The (11-21) surface of MgHgIn (P-62m) was studied in DFT-r2SCAN, where its surface energy equals 0.45 J/m2.
Within DFT-r2SCAN, the (013) face of orthorhombic Mo5GaC2 (Immm) is found to have a surface energy of 2.53 J/m2.
Within DFT-r2SCAN, the (01-12) surface of Sc4In2O9 (P-3c1) is found to have a surface energy of 1.33 J/m2.
Within DFT-r2SCAN, the (105) face of tetragonal HoFe2B2 (I4/mmm) is found to have a surface energy of 2.25 J/m2.
Within DFT-r2SCAN, the (20-1) face of monoclinic In2Ti2O7 (C2/m) is found to have a surface energy of 1.11 J/m2.
The (001) face of triclinic Ge7Si25 (P1) was studied in DFT-r2SCAN (remark: may be polar), where its surface energy equals 1.35 J/m2.
Within DFT-r2SCAN, the (010) face of Cr2AlB2 MAB phase is found to have a surface energy of 2.37 J/m2.
Within r²SCAN+rVV10, the (11-1) face of monoclinic Cs2SiSe2S (C2/m) is found to have a surface energy of 0.22 J/m2.
Within r²SCAN+U+rVV10, the (010) surface of Ba2TiOF6 (Cc) is found to have a surface energy of 0.61 J/m2.
Within r²SCAN+rVV10, the (010) face of monoclinic CuAlTeSe (Cc) is found to have a surface energy of 0.52 J/m2.
Within DFT-r2SCAN, the (010) surface of Fe8Co2Ga (C2/m) is found to have a surface energy of 2.43 J/m2.
The (100) face of orthorhombic aluminum molybdate was studied in DFT-r2SCAN, where its surface energy equals 0.37 J/m2.
The (111) surface of FeNi7 (Fm-3m) was studied in DFT-r2SCAN, where its surface energy equals 2.17 J/m2.
The (110) face of tetragonal Hg4BeSe5 (I-4) was studied in r²SCAN+rVV10, where its surface energy equals 0.44 J/m2.
The (116) face of tetragonal Cu3GaTe4 (I-42m) was studied in r²SCAN+rVV10, where its surface energy equals 0.62 J/m2.
Within r²SCAN+rVV10, the (103) face of monoclinic Y10Ta4O25 (Pm) (remark: may be polar) is found to have a surface energy of 1.92 J/m2.
Within r²SCAN+rVV10, the (110) face of tolovkite (IrSbS) is found to have a surface energy of 1.89 J/m2.
Within DFT-r2SCAN, the (104) face of tetragonal LaIr2Ge2 (P4/nmm) is found to have a surface energy of 1.45 J/m2.
The (314) face of tetragonal YAgIn2 (I4/mmm) was studied in DFT-r2SCAN (remark: perhaps lowered by a distortion), where its surface energy equals 1.02 J/m2.
Within DFT-r2SCAN, the (21-30) face of hexagonal Zr5Al3N (P6_3/mcm) is found to have a surface energy of 1.92 J/m2.
The (010) face of monoclinic HfZr5N5 (C2/m) was studied in DFT-r2SCAN, where its surface energy equals 1.65 J/m2.
Within DFT-r2SCAN, the (10-10) surface of Sr3Pd2P3 (P-62m) is found to have a surface energy of 0.83 J/m2.
Within DFT-r2SCAN, the (100) face of orthorhombic LiGdCuTe4 (Pmm2) (remark: perhaps lowered by a distortion) is found to have a surface energy of 0.09 J/m2.
The (110) face of cubic ZnCr5Se8 (F-43m) was studied in DFT-r2SCAN, where its surface energy equals 0.74 J/m2.
The (11-29) surface of MgHfBr6 (R3) was studied in r²SCAN+U, where its surface energy equals 0.13 J/m2.
Within r²SCAN+rVV10, the (011) face of orthorhombic Na5AsS4Br2 (Amm2) (remark: perhaps lowered by a distortion) is found to have a surface energy of 0.33 J/m2.
Within DFT (LDA), the (001) face of monoclinic Y4Mg3Ir2 (P2/m) is found to have a surface energy of 0.86 J/m2.
The (001) face of monoclinic SrBON (P2_1/c) was studied in DFT-r2SCAN, where its surface energy equals 0.89 J/m2.
The (170) face of orthorhombic SrPdIn2 (Cmcm) was studied in r²SCAN+rVV10, where its surface energy equals 0.90 J/m2.
Within DFT-r2SCAN, the (10-10) face of hexagonal V3GaC2 (P6_3/mmc) is found to have a surface energy of 2.02 J/m2.
Within DFT-PBEsol, the (21-31) face of rhombohedral Y2Ni3Ir (R-3m) (without spin polarization) is found to have a surface energy of 1.88 J/m2.
The (311) face of monoclinic Nb2NiSi2 (C2/m) (without spin polarization) was studied in DFT-r2SCAN, where its surface energy equals 2.49 J/m2.